{"formula": "PH2* → PH* + H* on the Si-terminated CoSi2(111) surface", "xc": "rev-vdW-DF2", "remark": "not checked against measurements", "energy change of the surface reaction, each species adsorbed on its own [eV]": -0.20}
{"formula": "amorphous ternary oxide containing indium and gallium in a mole ratio of 3 to 1", "case": "O atom (bonded to 2 In and 1 Ga at 1.82 to 2.15 Å), defect-free quenched configuration #3", "xc": "HSE06 on r2SCAN geometries", "remark": "such values missed their lab check; a learned potential made the glass", "¹⁷O quadrupolar coupling constant C_Q [MHz]": 5.74}
{"formula": "Os", "sg": "P6_3/mmc", "case": "freestanding NW (wire axis ∥ [0001], D = 0.64 nm), 10 atoms per period", "xc": "RPBE on rescaled r2SCAN geometries", "remark": "not checked against measurements", "energy per atom relative to the bulk crystal at 0 K [eV atom⁻¹]": 1.993, "excess energy per unit nominal surface area at 0 K [J/m^2]": 3.60}
{"formula": "neutral hydrolysis of the Si-O bond in the silicon oxynitride cluster model Si(NHSiH3)2(OH)-OSiH3 in water", "case": "associative pathway in pure water, 3 extra explicit H2O", "xc": "ωB97M-V/C-PCM//B3LYP-D4", "remark": "this method missed its lab check", "Gibbs free energy of the reactant complex relative to the separated reactants at 25 °C [kJ/mol]": 16.8, "Gibbs free energy of the intermediate (adduct) relative to the separated reactants at 25 °C [kJ/mol]": 94.7, "ΔG of the product complex vs. separated reactants (25 °C) [kJ/mol]": 30.5}